La2MoSiO8 (P21/c) / DFT (r2SCAN) / electrons per atom (filled shells, La 5d): 1.1 / band centre from the valence band top (filled shells, La 5d): -2.98 eV / electrons per atom (filled shells, La 4f): 0.2 / band centre from the valence band top (filled shells, La 4f): -1.96 eV / electrons per atom (filled shells, Mo 4d): 3.4 / band centre from the valence band top (filled shells, Mo 4d): -4.65 eV
DyPtP (P$\bar{6}$m2) / DFT (r2SCAN) / electrons per atom (filled shells, Dy 5d): 2.1 / band centre from the Fermi level (filled shells, Dy 5d): -3.22 eV / electrons per atom (filled shells, Pt 5d): 8.9 / band centre from the Fermi level (filled shells, Pt 5d): -4.05 eV / electrons per atom (filled shells, P 3p): 3.8 / band centre from the Fermi level (filled shells, P 3p): -4.15 eV
Sr2Pd4Ga3Ge (P-4m2) / DFT (r2SCAN) / electrons per atom (filled shells, Ge 4s): 1.5 / band centre from the Fermi level (filled shells, Ge 4s): -8.54 eV / electrons per atom (filled shells, Ge 4p): 2.9 / band centre from the Fermi level (filled shells, Ge 4p): -2.88 eV
NbNi$_{15}$Sb$_{4}$ (P4/mmm) / DFT (r2SCAN) / electrons per atom (filled shells, Nb 4d): 4.3 / band centre from the Fermi level (filled shells, Nb 4d): -3.76 eV / electrons per atom (filled shells, Ni 3d): 8.9 / band centre from the Fermi level (filled shells, Ni 3d): -2.16 eV / electrons per atom (filled shells, Sb 5s): 1.6 / band centre from the Fermi level (filled shells, Sb 5s): -11.11 eV